Computed values

MoIr3 (space group P63/mmc) | OFR2 (remark: doubtful: it includes the strain energy of another functional's geometry) | formation energy per atom -0.3 eV atom⁻¹
RhIr$_{5}$Si$_{4}$ (space group C2/m) | MACE-MPA-0 (machine-learned potential) | G$_{H}$ 97.29 GPa | modulus of elasticity (Hill average) 257.7 GPa | highest Gamma-point phonon wavenumber of the calculated cell 411.6 cm^-1 | excess enthalpy over a mechanical mixture of P$\bar{3}$m1 Ir$_{3}$Si$_{2}$ and P$\bar{3}$m1 Rh$_{3}$Si$_{2}$ -0.354 meV/atom | ν (Hill average) 0.325 | longitudinal acoustic velocity (polycrystalline average) 5.247 km s⁻¹